DFT results

SevenNet-0 (machine-learned potential) predicts that CaO₁₂Zn₇ (Im-3) ((001) biaxial strain, ε = +2%) has an energy relative to the unstrained structure of 1.991 meV/atom and an avg. in-plane stress (+ = tension) of 1.469 GPa. r2SCAN+D3(BJ) predicts that aluminum nitride (F-43m) ([110], [001] shear strain component = +3%) has an energy relative to the unstrained structure of 5.700 meV/atom and a shear stress of 5.921 GPa.